First-principles data

| Formula | Symmetry | System | Functional | Remark | Highest optical phonon frequency at Γ [cm-1] |
|---|---|---|---|---|---|
| Ti3Sn | Pm-3m, #221 | -0.8% biaxial strain in the (001) plane | hybrid DFT (HSE06) | without LO-TO splitting | 265 |
| Ti2TaNb3 | Cmmm | on the lattice of Ti2TaMo3 | PET-OMAD-S (machine-learned potential) | without LO-TO splitting | 253 |